Calculated properties

Calculations on AsO₆TeTl in P312, No. 149 with AFQMC on the volume (against r2SCAN) yield an auxiliary-field quantum Monte Carlo correction to the volume of -1.3 %.